| formula | symmetry | case | observed | method | remark | result |
|---|---|---|---|---|---|---|
| Ba2GeO4 | I4/mmm | - | - | vdW-DF-C09 | - | mean atomic volume 14.9 Å³ per atom |
| YbTlSe2 | P6_3/mmc | - | - | PET-OMat-S (machine-learned potential) | - | mean atomic volume 28.7 Å³ per atom |
| SnZn2SiP4 | I-4 | - | - | PBEsol | without LO-TO splitting | maximum zone-center phonon frequency (no LO-TO splitting) 456 cm-1 |
| AgSrAs | P-6m2 | - | - | HSE06 | - | calculated bandgap 0.00 eV |
| FeHfAs | P-62m | - | - | PET-OMat-S (machine-learned potential) | not the ground state | single-crystal elastic constant C44 100.5 GPa; ν_VRH 0.314; longitudinal sound speed in the polycrystalline material 4.688 km/s; isotropic aggregate VS 2.439 km/s; Debye temperature from elastic constants 326.9 K |
| Pb2HfCaO6 | F-43m | - | - | SevenNet-l3i5 (machine-learned potential) | - | formation energy from the elements -2.01 eV per atom |
| AlPtCoMn | F-43m | -1% biaxial strain parallel to (110) | - | PBEsol | - | D_calc 10.94 g/cc; avg. NN distance rNN 2.531 Å; shortest bond length from Al to its first coordination sphere 2.529 Å; d_max from Al to its first coordination shell 2.569 Å; out-of-plane strain ε⊥ for the (110) orientation 0.774 % |
| LaNiO3 | R-3c | - | - | PBEsol | doubtful: the average over energy may be far from the value at the Fermi level itself, and can even change the other way | density of states within about 0.2 eV of the Fermi energy 0.390 states/eV per atom |
| Zr2Ba2N5 | P4/mmm | - | - | r²SCAN+rVV10 | - | formation energy from the elements -1.06 eV per atom |
| TiZrSi | I4/mmm | - | - | SCAN | - | density of states within about 0.2 eV of the Fermi energy 0.914 states/eV per atom |
| LaLi3As2 | P-3m1 | - | - | PET-MAD-S 1.6 (machine-learned potential) | - | mean atomic volume 19.2 Å³ per atom |
| Zn4RbAs3 | P4/mmm | +1% biaxial strain parallel to (001) | - | MACE-MPA-0 (machine-learned potential) | - | lowest optical phonon frequency at Γ (imaginary shown as negative) 39.64 cm-1 |
| SnTe | F-43m | - | - | LDA | doubtful: it includes the strain energy of another functional's geometry | total energy with respect to the I4/mmm structure 302.9 meV per atom |
| SbN9 | R-3 | at 1 gigapascals | - | GW (G0W0 from HSE06) | - | calculated minimum direct band gap 5.070 eV; median energy of optical transitions 8.168 eV |
| LiOsBi2O6 | R3 | - | - | r²SCAN | - | effective mass of electrons 1.86 m₀ |
| AuRhO2 | P63/mmc | - | - | N12 | - | mean atomic volume 12.6 Å³ per atom |
| GaMn6Ge | P-6m2 | - | - | PBEsol | - | K0 210 GPa |
| VWS2Se2 | P-6m2 | - | - | PBEsol+DMFT | - | largest long-lived d-shell local moment in the paramagnetic state 0.536 μ_B; largest instantaneous d-shell moment m_inst 1.830 μ_B; quasiparticle mass enhancement 1/Z 1.475 |
| Ba4SbTe2I | I4/mmm | - | - | r²SCAN | - | mean atomic volume 44.7 Å³ per atom |
| WSe2 | P-6m2 | at 8 gigapascals | WSe2 (2H, P63/mmc) at ambient pressure: smallest direct gap = 1.73 eV | r²SCAN | - | calculated minimum direct band gap 2.049 eV |
| MgHg3CdSe5 | C222_1 | - | - | PBEsol | - | mean atomic volume 28.3 Å³ per atom |
| NiCr3 | Cmmm | - | - | r²SCAN | - | mean atomic volume 11.1 Å³ per atom |
| Ga3Al5N8 | P1 | P1 order with 58% unlike pairs | - | r²SCAN | - | D_calc 4.394 g/cc; avg. NN distance rNN 1.896 Å; a-axis lattice constant 5.067 Å; cell length b 5.429 Å; c 6.267 Å |
| Rh2Sr2GeSi | P4mm | - | - | LDA | doubtful: it relaxed to a cell whose proportions differ from the given one's by over 8% | R at 589 nm 44.97 %; real part of the complex refractive index at 589 nm 2.056; optical extinction coefficient at a wavelength of 589 nm 2.368; real part of the complex refractive index at 193 nm 1.465; optical extinction coefficient at a wavelength of 193 nm 1.398 |